First-principles data

formula; case; functional; remark; stable charge state at the Si CBM [e]
single Si vacancy in the near-interface region of HfO2 on (001)-oriented Si; 1.7 Å into the Si from interface 1, the upper (001) face of Si against HfO2, at a site bonded to 4 Si; TASK; "one site in one model; shallow levels aren't counted; the defect moves or rebonds away from this site; includes a wider rearrangement of the stack"; 0.00